Computed values

Task: estimate the WC result for Sc2RuAl (Fm-3m, no. 225).
Answer: mean atomic volume 17.3 Å³ per atom